First-principles data

According to DD-PBE0 on HSE06 geometries, copper at an interstitial site (Cu(i)) in sapphire (Al2O3) (charge 0, spin 1/2, about C1 symmetry, nucleus: O with 3 Al at 1.80 to 1.89 Å and 1 Cu at 2.03 Å, 2.45 Å from the atom with the most spin) (remark: this charge is never the stable one; the sign means little, as η is near 1) has a ¹⁷O nuclear quadrupole coupling e²Qq/h of -2.36 MHz.
At the DFT-LDA level, magnesium- and tantalum-codoped wurtzite AlN, with 8.33% and 4.17% of cation sites occupied, respectively (fully relaxed, single Al42Mg4Ta2N48 SQS, single domain) (remark: not checked against measurements) shows an elastic stiffness coefficient c11 (Voigt notation) of 361 GPa, an elastic stiffness coefficient c12 (Voigt notation) of 141 GPa, an elastic stiffness coefficient c13 (Voigt notation) of 118 GPa, an elastic stiffness coefficient c33 (Voigt notation) of 312 GPa and an elastic stiffness coefficient c44 (Voigt notation) of 107 GPa.
According to transition-state theory on rev-vdW-DF2//r2SCAN+rVV10, PCl3 adsorbed on amorphous HfO2 with 6.7 OH per nm² (1.19 nm² cell, gas at 10 Pa) (remark: not checked against measurements; one patch of a glass that a learned potential made) has a log10 of the fractional coverage of physisorbed or chemisorbed intact molecules in equilibrium with the gas at 250 °C, not counting reactions of -6.5.
According to RPBE//r2SCAN+rVV10, the reaction Y(acac)3* + 3 H* (on O) → Y vacancy holding 3 H + Y(acac)3(g) at a top Y atom (originally bonded to 5 O) on clean Y2O3(111) slab with the bixbyite structure (1.94 nm² surface cell) (remark: not checked against measurements; a state may be metastable) has a ΔE_des of the etch product of 0.76 eV.
At the r2SCAN ΔSCF on r2SCAN+rVV10 geometries level, a Cl atom (bonded to Ti, and to Ti of the surface; one of 4 alike) of intact adsorbed TiCl4 on TiN(100) (clean surface) (surface coverage 0.86 nm⁻²) (remark: not checked against measurements) shows a ΔBE(Cl 2p3/2) vs. Cl bonded to Ti in TiCl4(g) (adsorbate-free surface work function Φ added) of -4.13 eV, a Cl 2p3/2 XPS shift due to initial-state effects, relative to Ti-bound Cl in TiCl4 vapor, after adding the work function of the surface without adsorbate of -2.06 eV and a core-hole screening part of the Cl 2p3/2 CLS relative to Cl bonded to Ti in an isolated TiCl4 molecule, with the pre-adsorption surface work function added to the binding energy of -2.07 eV.
At the a collision-limit estimate on ωB97M-V//PBE0-D3(BJ) with Lindemann falloff level, the gas-phase reaction WOI → WI + O (remark: not checked against measurements) shows a log k upper limit (base 10, k in s⁻¹) at 300 °C and 100 Pa N2 of -53.7.
According to scalar-relativistic ωB97M-V, a single gas-phase pair of neutral Be and In atoms (lowest state found, impact parameter b = 0, vs. Ecm) (remark: not checked against measurements) has a distance of closest approach r0 at E = 1 eV of 1.946 Å, a distance of closest approach r0 at E = 3 eV of 1.722 Å, a distance of closest approach r0 at E = 10 eV of 1.385 Å, a distance of closest approach r0 at E = 30 eV of 1.080 Å, a distance of closest approach r0 at E = 100 eV of 0.798 Å and a distance of closest approach r0 at E = 300 eV of 0.577 Å.
At the B2GP-PLYP-D3(BJ)//ωB97X-D3(BJ) level, gaseous GaEtCl2 (name: dichloro(ethyl)gallium) (remark: not checked against measurements) shows an adiabatic IE of 9.67 eV, an EA_ad of 1.12 eV and a VDE (anion) of 2.28 eV.
At the ωB97M-V//ωB97X-D3(BJ) level, gaseous MoCl2(NMe2)⁺ (triplet, cation of: dichloro(dimethylamido)molybdenum) (remark: the singlet is spin-contaminated, so the true gap is probably about twice this) shows a singlet–triplet electronic energy gap (ES − ET) of 0.30 eV.
At the transition-state theory on r2SCAN+rVV10 level, HfI4 adsorbed on a full inhibitor layer of pyridine (bound by pyridine → pyridine*; 2.5 per nm²) on bare Ru(0001) (1.57 nm² cell, gas at 10 Pa) (remark: not checked against measurements; with estimated vibrations) shows a log10 of the fractional coverage of physisorbed or chemisorbed intact molecules in equilibrium with the gas at 250 °C, not counting reactions of -8.0.
At the scalar-relativistic CCSD(T) level, a single gas-phase pair of neutral He and V atoms (lowest electronic state found, relative to the separated-atom limit) (remark: not checked against measurements; less sure, as one determinant describes the pair poorly) shows an interaction energy ΔE_int at 0.07 Å of 5908.8 eV.
According to HSE06 at r2SCAN's lattice, a silicon interstitial (Si(i)) in zinc-blende SiGe (an ordered alloy, charge 0, C1 symmetry, local vibrational mode: the 3rd highest of 4, in a phonon gap) (remark: its lab check passed, but had no case like this) has a vibrational wavenumber in the harmonic approximation using a cell with 64 sites and a single k point of 313 cm-1.
According to r²SCAN, the N dopant at the O site of amorphous In-Ga-O with cation ratio In:Ga = 1:5 (relative to half a molecule each of N2 and O2, electron chemical potential at the CBM, O site originally bonded to Ga at 1.80, 1.85 and 1.95 Å) (remark: a learned potential made the glass; not checked against measurements, and a related check on crystals missed; a single hole may be bound too weakly; one site in one model) has an E_form, charge state 0 of 4.75 eV.
At the binary-encounter-Bethe (BEB) theory on Hartree-Fock orbitals with an ωB97M-V threshold level, gaseous OCH2CF3 (name: 2,2,2-trifluoroethoxyl radical) (remark: not checked against measurements) shows a total cross section for ionization by electron impact at 100 eV of 7.40 Å², a total cross section for ionization by electron impact at 200 eV of 6.83 Å², a total cross section for ionization by electron impact at 500 eV of 4.52 Å² and a total cross section for ionization by electron impact at 1000 eV of 2.88 Å².
According to DD-r2SCAN, a selenium substitutional (SeSi) in Si (global-minimum configuration found for each charge state) has a triply degenerate eigenvalue of the elastic dipole tensor (q = +1, EF = Ev, > 0 for dilatation of the crystal) of 3.3 eV.
According to r²SCAN, a Ga atom (bonded to 4 O; 3.71 Å from the defect) at an O vacancy (charge 0; the missing O was bonded to 1 In and 2 Ga; nearest metals Ga at 1.6 Å, Ga at 1.7 Å, In at 2.2 Å, In at 3.3 Å and Ga at 3.5 Å) in In-Ga-O in the amorphous phase (In:Ga at. ratio 1:2) (remark: such values missed their lab check; a learned potential made the glass) has a ⁷¹Ga quadrupole coupling constant (C_Q) of -10.7 MHz and an EFG tensor asymmetry of 0.38.